Sr3Cu2Fe2O5S2 (I4/mmm) by PBEsol -> magnetic moment 0.51 μB per atom
BaMn3O4 (Cmmm) by EV93 (remark: doubtful) -> magnetic moment 1.34 μB per atom
Mo2PtCo5 (Amm2) by mBEEF -> magnetic moment 0.56 μB per atom
antiperovskite FeCo3N, uniaxially strained by +2.4% along [110], zero transverse strain by rMGGAC -> magnetic moment 1.63 μB per atom
CsUTiTe5 (Pmma) by HSEsol -> magnetic moment 0.33 μB per atom
PuO (R-3m) by PBEsol -> magnetic moment 0.00 μB per atom
MnCN2 (P-6m2) by HSE06 -> magnetic moment 0.00 μB per atom
Ba3SrCo2O9 (P-3m1), on the lattice of Ba3SrIr2O9 by PBEsol -> magnetic moment 0.27 μB per atom
Sr3NiO4 (Pm-3m) by r2SCAN+rVV10 (remark: not the ground state) -> magnetic moment 0.25 μB per atom
W2Co2Ni3 (Cmmm), spins 120° spiral by r²SCAN -> magnetic moment 0.00 μB per atom
RbMgCrBr6 (P312) by HSE06 -> magnetic moment 0.33 μB per atom
TiCrNi6 (Pmm2) by HSE06 -> magnetic moment 0.15 μB per atom
Cs2LiVI6 (P-3m1) by PBEsol -> magnetic moment 0.20 μB per atom
Ti3Pd2PtIn3 (P-62m), [0001] axis strained uniaxially by +1.2% by r²SCAN -> magnetic moment 0.24 μB per atom
AgTlCoCl4 (I-4), parallel magnetic moments by HSE06 -> magnetic moment 0.43 μB per atom
Sr2FeZnO6 (Fm-3m), at 6 GPa by SCAN -> magnetic moment 0.40 μB per atom
Mn2Mg5Ga (Pbam) by r2SCAN+rVV10 -> magnetic moment 0.93 μB per atom
Fe3Pt4Ga (Pmmm) by r²SCAN -> magnetic moment 1.35 μB per atom
MoMn3Pd12 (P4/mmm), pressure: 3 GPa by r²SCAN -> magnetic moment 0.90 μB per atom
LiCa2RuO6 (I4/m), +1.6% uniaxial strain along [110] by PBEsol -> magnetic moment 0.07 μB per atom
AlB2-type CrB2 by rVV10 -> magnetic moment 0.00 μB per atom
MnRh2In (P4/mmm), under biaxial strain of -2% in the (001) plane by AM05 -> magnetic moment 1.10 μB per atom
HfFe2Al (Pm-3m) by PBEsol -> magnetic moment 0.07 μB per atom
DyAgCu4 (F-43m), under biaxial strain of -1% in the (111) plane by r²SCAN -> magnetic moment 0.82 μB per atom; vs lab value: unstrained DyAgCu4 (AuBe5 type, F-43m): saturation moment per atom 1.47 μB (polycrystal, 4.2 K, extrapolated to infinite field, Faraday magnetization)